First-principles data

According to LAK ΔSCF on r2SCAN geometries, a Ga atom (with a share of the trapped electrons; neighbours O at 1.88, 1.93 and 1.96 Å; nearest metal Zn at 2.66 Å; 1.68 Å from the defect) at an O vacancy (charge 0; the missing O was bonded to 1 Ga and 2 Zn; nearest metals Zn at 1.5 Å, Ga at 1.7 Å, Zn at 1.9 Å, Zn at 3.2 Å and Zn at 3.5 Å) in non-crystalline InGaZnO<sub>4</sub> formed by cooling at 3 kelvin per picosecond (remark: not checked against measurements; a learned potential made the glass) has a ΔBE(Ga 2p) relative to the Ga mean in the defect-free film of -0.67 eV.